Computed values

aluminum gallium oxide (AlGa$_3$O$_6$) (R3) ((0001) plane strained biaxially by -1%) was studied in DFT (PBE), where its electron effective mass m* equals 0.27 m0. Within DFT (PBE), cadmium magnesium selenide (Cd$_7$MgSe$_8$) (P3m1) is found to have an electron effective mass m* of 0.07 m0. NaLiGa2Se4 (C2221) (+1% uniaxial strain along [010]) was studied in r2SCAN+D3(BJ)-ATM, where its electron effective mass m* equals 0.29 m0. Within RPBE, a 2D sheet of WSSe (uniaxial strain ε$_{yy}$ = +2%, y in-plane and ⊥ shortest lattice vector) is found to have an electron effective mass m* of 0.36 m0. Within WC, lithium niobium sulfide (LiNbS$_3$) (R$\bar{3}$) (uniaxial strain ∥ [1$\bar{1}$00]: +1.5%, transverse dimensions constant) (remark: doubtful) is found to have an electron effective mass m* of 0.88 m0. Within DFT (PBEsol), rhombohedral Ba$_2$BiTaO$_6$ ((0001) plane strained biaxially by +2%) is found to have an electron effective mass m* of 0.49 m0. Within DFT (PBEsol), SnSi$_5$C$_6$ (P31m) is found to have an electron effective mass m* of 0.39 m0. Within DFT (PBE), ScLuGa2O6 (P-3m1) is found to have an electron effective mass m* of 0.34 m0. cadmium tin oxide (CdSnO$_2$) (P4mm) (at 3 GPa) was studied in rev-vdW-DF2, where its electron effective mass m* equals 0.35 m0. hafnium tin sulfide (HfSnS$_4$) (P$\bar{3}$m1) (uniaxial strain ∥ [11$\bar{2}$0]: +1.6%, transverse dimensions constant) was studied in rev-vdW-DF2 (remark: doubtful), where its electron effective mass m* equals 0.46 m0. Within PW91, Hf$_3$Si$_3$N$_8$ (Pm) (remark: doubtful) is found to have an electron effective mass m* of 0.56 m0. Within DFT (PBEsol), SrSnTi2O6 (P4/mmm) (at 4 GPa) (remark: doubtful) is found to have an electron effective mass m* of 0.59 m0.